- SrCdSbH [P-3m1, #164], element: Sr: PET-OMAD, harmonic, on a structure that the potential relaxed and DFT didn't 1D u_rms (Sr, 298 K, ML potential) 0.162 Å